| Compound | Space group | System | Functional | Remark | Result |
|---|---|---|---|---|---|
| CoSi2 | Fm-3m, cubic | fluorite-type structure, in uniaxial strain normal to (100), lateral lattice held | RPBE | not checked against measurements; in r2SCAN an instability sets in before the peak | ideal strength in uniaxial strain (first peak of the true stress) 31.6 GPa; engineering tensile strain at the peak stress 48 % |
| LiNbO3 | R3c, rhombohedral | LiNbO3-type structure, in uniaxial strain normal to (10-10), lateral lattice held | RPBE | not checked against measurements; the functionals may not fail in the same way | ideal strength in uniaxial strain (first peak of the true stress) 4.28 GPa; engineering tensile strain at the peak stress 4.5 % |
| HfO2 | P2_1/c, monoclinic | baddeleyite structure, axes a < b < c, β = 100°, in uniaxial strain normal to (010), lateral lattice held | r²SCAN | not checked against measurements | ideal strength in uniaxial strain (first peak of the true stress) 25.1 GPa; engineering tensile strain at the peak stress 8.5 %; ratio of the ideal strength to the longitudinal modulus 0.056 |
| AlN | P6_3mc, hexagonal | wurtzite structure, in uniaxial strain normal to (0001), lateral lattice held | RPBE | not checked against measurements | ideal strength in uniaxial strain (first peak of the true stress) 34.3 GPa; engineering tensile strain at the peak stress 15 % |
| Ta | Im-3m, cubic | in uniaxial strain normal to (100), lateral lattice held | RPBE | not checked against measurements; the structure may change to another form before the highest stress; in r2SCAN an instability sets in before the peak | ideal strength in uniaxial strain (first peak of the true stress) 32.3 GPa; engineering tensile strain at the peak stress 51 % |
| Rh | Fm-3m, cubic | in uniaxial strain normal to (111), lateral lattice held | r²SCAN | not checked against measurements; run without spin, though a magnetic state lies lower at the highest stress; in r2SCAN an instability sets in before the peak | ideal strength in uniaxial strain (first peak of the true stress) 41.3 GPa; engineering tensile strain at the peak stress 21 %; ratio of the ideal strength to the longitudinal modulus 0.076 |
| NiAl | Pm-3m, cubic | in uniaxial strain normal to (111), lateral lattice held | PBEsol | not checked against measurements; in r2SCAN an instability sets in before the peak | ideal strength in uniaxial strain (first peak of the true stress) 27.7 GPa; engineering tensile strain at the peak stress 27 % |